Simulation summary

Compound & Space group & Case & Theory & Remark & Result \\
\hline
CoNiTe4 & C2/m & (010)-oriented surface, film 3.8 angstroms in thickness & AM05 & doubtful: it includes the strain energy of another functional's geometry & surface energy 0.6 J/m^2 \\
ordered ZnS0.5Se0.5 & P1 & neutral point defect Zn_Se (site 2 of 3), 36-atom supercell, referenced to the pure elements & PBEsol+D3 & doubtful: it includes the strain energy of another functional's geometry & defect formation energy 5.3 eV \\
Ti8C4NO3 & R-3m & Si substituting for C (site 1 of 2), 25% Si & PBEsol & - & electronic DOS in a window of about ±0.4 eV centered on the Fermi energy 0.409 states/eV per atom \\
Zr2TaSnSe8 & Pm & - & rVV10 & - & formation energy per atom -0.9 eV atom⁻¹ \\